DFT results

With r2SCAN, we obtain for the point defect C$_{i}$ in MnP-type PdGe in Pnma a binding energy of one added C atom of -3.68 eV, a volume that one added C atom takes up of 12.6 Å³ and a change of the cell's net moment with one C atom added of 0.00 μB.
With r2SCAN+rVV10, we obtain for the point defect C$_{i}$ in Mg$_{2}$TeSe in R3m a binding energy of one added C atom of -4.95 eV, a volume that one added C atom takes up of 15.9 Å³ and a change of the cell's net moment with one C atom added of 2 μB.
With r2SCAN, we obtain for the point defect C$_{i}$ in In$_{3}$Pd$_{4}$ in R$\bar{3}$ a binding energy of one added C atom of -3.22 eV, a volume that one added C atom takes up of 10.4 Å³ and a change of the cell's net moment with one C atom added of 0.00 μB.
Calculations on the point defect C$_{i}$ in RuO$_{3}$ in P6$_{3}$22 with r2SCAN yield a binding energy of one added C atom of 4.03 eV, a volume that one added C atom takes up of 9.1 Å³ and a change of the cell's net moment with one C atom added of 0.00 μB.
With r2SCAN, we obtain for the point defect C$_{i}$ in GaPt$_{3}$Ca$_{3}$ in Cmcm a binding energy of one added C atom of -2.05 eV, a volume that one added C atom takes up of 4.3 Å³ and a change of the cell's net moment with one C atom added of 0.00 μB.
With r2SCAN, we obtain for the point defect C$_{i}$ in HfSrO$_{3}$ in Pnma a binding energy of one added C atom of -5.81 eV, a volume that one added C atom takes up of 11.9 Å³ and a change of the cell's net moment with one C atom added of 2 μB.
With r2SCAN, we obtain for the point defect C$_{i}$ in Zn$_{3}$Au$_{2}$Ba in C2/m a binding energy of one added C atom of -2.71 eV, a volume that one added C atom takes up of 4.3 Å³ and a change of the cell's net moment with one C atom added of 0.00 μB.
With r2SCAN, we obtain for interstitial C in CdO in Fm-3m a binding energy of one added C atom of -4.52 eV, a volume that one added C atom takes up of 27.8 Å³ and a change of the cell's net moment with one C atom added of 0.00 μB.
Calculations on the point defect C$_{i}$ in RhTi$_{3}$N in Cmcm with r2SCAN yield a binding energy of one added C atom of -0.38 eV, a volume that one added C atom takes up of 5.3 Å³ and a change of the cell's net moment with one C atom added of 0.00 μB.
Calculations on the point defect C$_{i}$ in Zr$_{3}$N in R$\bar{3}$c with r2SCAN yield a binding energy of one added C atom of 1.54 eV, a volume that one added C atom takes up of 2.5 Å³ and a change of the cell's net moment with one C atom added of 0.00 μB.
With r2SCAN, we obtain for the point defect C$_{i}$ in half-Heusler BiPtDy (remark: 4f moments left out) a binding energy of one added C atom of -4.09 eV, a volume that one added C atom takes up of 9.8 Å³ and a change of the cell's net moment with one C atom added of 0.00 μB.
Calculations on the point defect C$_{i}$ in α-Co in P6$_{3}$/mmc with r2SCAN yield a binding energy of one added C atom of -1.02 eV, a volume that one added C atom takes up of 9.9 Å³ and a change of the cell's net moment with one C atom added of 0.97 μB.
Calculations on the point defect C$_{i}$ in ZnHg$_{3}$Se$_{4}$ in I$\bar{4}$2m with r2SCAN+rVV10 yield a binding energy of one added C atom of -4.58 eV, a volume that one added C atom takes up of 2.7 Å³ and a change of the cell's net moment with one C atom added of 0.00 μB.
Calculations on the point defect C$_{i}$ in Hg$_{2}$MgSe$_{2}$S in Cmc2$_{1}$ with r2SCAN+rVV10 yield a binding energy of one added C atom of -4.59 eV, a volume that one added C atom takes up of 5.2 Å³ and a change of the cell's net moment with one C atom added of 2 μB.
Calculations on the point defect C$_{i}$ in Pt$_{7}$Sc$_{3}$Si$_{4}$ in C2/m with r2SCAN yield a binding energy of one added C atom of -2.33 eV, a volume that one added C atom takes up of 7.2 Å³ and a change of the cell's net moment with one C atom added of 0.00 μB.
Calculations on interstitial C in MoPd12 in Im-3 with r2SCAN (remark: in a cell of 13 atoms) yield a binding energy of one added C atom of -0.90 eV and a volume that one added C atom takes up of 9.7 Å³.